Calculations on Cs2PbSnI6 [Pmc21] (-0.75% biaxial strain in the (001) plane) with DFT (LDA) yield a longest Pb bond length in the first coordination shell of 3.301 Å and a strain along the (001) plane normal of 0.944 %.
With DFT-PBE, we obtain for PbCa3F8 [Cmmm] (+3% biaxial strain in the (001) plane) a longest Pb bond length in the first coordination shell of 2.593 Å and a strain along the (001) plane normal of -2.840 %.
With DFT-PBEsol, we obtain for PbSnGeSi [Pmm2] (+1.5% biaxial strain in the (001) plane) a longest Pb bond length in the first coordination shell of 2.724 Å and a strain along the (001) plane normal of -1.431 %.
With DFT-PBEsol, we obtain for Ti2PbBaO6 [Pmm2] (-0.8% biaxial strain in the (010) plane) a longest Pb bond length in the first coordination shell of 2.793 Å and a strain along the (010) plane normal of 0.550 %.
Calculations on SnPbGe2 [Pmn21] (-1% biaxial strain in the (001) plane) with DFT-r2SCAN yield a longest Pb bond length in the first coordination shell of 2.733 Å and a strain along the (001) plane normal of 0.917 %.
With DFT-PBEsol, we obtain for α-PbO2 [Pbcn] (-1% biaxial strain in the (100) plane) a longest Pb bond length in the first coordination shell of 2.247 Å and a strain along the (100) plane normal of 1.070 %.
Calculations on Pb2Si [Imm2] (+1.5% uniaxial strain along [100]) with DFT-r2SCAN yield a longest Pb bond length in the first coordination shell of 2.997 Å and a mean strain normal to the load axis of -0.437 %.
With DFT-r2SCAN, we obtain for Pb3F5I [Cmc2_1] a longest Pb bond length in the first coordination shell of 2.999 Å.
With DFT-PBE, we obtain for TiZrPb2O6 [Pmm2] (+1% biaxial strain in the (010) plane) a longest Pb bond length in the first coordination shell of 2.942 Å and a strain along the (010) plane normal of -0.680 %.
Calculations on TaPb2ScO6 [Pmm2] with DFT-PBEsol yield a longest Pb bond length in the first coordination shell of 2.658 Å.
With DFT-PBEsol, we obtain for ZrPbO3 [Amm2] (+1.5% biaxial strain in the (100) plane) a longest Pb bond length in the first coordination shell of 2.631 Å and a strain along the (100) plane normal of -1.061 %.
Calculations on Pb3Cd4Sr4Te3 [Cm] (-1.5% biaxial strain in the (001) plane) with DFT-PBE yield a longest Pb bond length in the first coordination shell of 3.177 Å and a strain along the (001) plane normal of 1.521 %.
Calculations on PbCu2O2 [C2/c] (-0.75% biaxial strain in the (010) plane) with DFT-r2SCAN yield a longest Pb bond length in the first coordination shell of 2.482 Å and a strain along the (010) plane normal of 1.068 %.
Calculations on PbSrHf2O6 [Pmm2] with DFT-PBE yield a longest Pb bond length in the first coordination shell of 2.571 Å.
Calculations on PbMo6Se4S4 [P-1] (+0.5% biaxial strain in the (001) plane) with DFT-PBE yield a longest Pb bond length in the first coordination shell of 3.316 Å and a strain along the (001) plane normal of -0.399 %.
With DFT-PBE, we obtain for CdPbS2 [Cm] (-2.25% uniaxial strain along [001]) a longest Pb bond length in the first coordination shell of 3.015 Å and a mean strain normal to the load axis of 0.779 %.
With DFT-PBEsol, we obtain for HgPbSSe [Pmm2] (at 6 GPa) a longest Pb bond length in the first coordination shell of 2.849 Å and a volumetric strain of -10.89 %.